## LiCo$_{6}$P$_{4}$ (P$\bar{6}$m2, #187), ε$_{biax}$ = -2% in the (11$\bar{2}$0) plane
PBE results
lattice constant a: 6.463 Å
lattice constant c: 3.263 Å
density: 6.696 g/cm³
mean distance to the nearest neighbour: 2.229 Å
shortest distance from Co to its first shell of neighbours: 2.141 Å
longest distance from Co to its first shell of neighbours: 2.627 Å

## La$_{3}$Ti$_{2}$N$_{3}$O$_{4}$ (I$\bar{4}$m2, #119)
PBE results
lattice constant a: 3.946 Å
lattice constant c: 20.78 Å
density: 6.346 g/cm³
mean distance to the nearest neighbour: 2.156 Å

## GaTaO4 (P3121)
LDA results
lattice constant a: 5.432 Å
lattice constant c: 11.91 Å
density: 5.152 g/cm³
mean distance to the nearest neighbour: 1.816 Å

## La$_{5}$Pb$_{3}$ (P6$_{3}$/mcm, #193)
PBE results
lattice constant a: 9.632 Å
lattice constant c: 7.082 Å
density: 7.682 g/cm³
mean distance to the nearest neighbour: 3.342 Å